{"compound": "RuO₂ (ruthenium(IV) oxide)", "space_group": "P4₂/mnm, #136", "system": "interstitial Ar diffusion, highest-lying saddle configuration for diffusion in 3D, argon neighboured by 4 Ru and 6 O, host oxygen dislodged from lattice sites", "method": "r2SCAN", "remark": "run without spin, though r2SCAN would give the crystal moments", "shortest Ar-Ru distance [Å]": 2.20, "shortest Ar-O distance [Å]": 2.25, "distance of Ar from the nearest ideal O site (a vacated one) [Å]": 1.55, "length of Ar's hop [Å]": 1.41}